Within HSE, ordered Ba3V2Se0.5S7.5 (R3c, rhombohedral) is found to have a calculated bandgap of 2.5 eV.
Within r²SCAN, the (211) surface of K6Mg3As4S16 (I-43d) is found to have a surface energy γ of 0.4 J/m2.
Within r²SCAN, the (102) surface of Ac2Rh3PdGe4 (P-4m2) is found to have a surface energy γ of 1.0 J/m2.
Within r2SCAN+rVV10, CoSbSe (P2_13, cubic) is found to have a volume per atom of 18 Å^3/atom.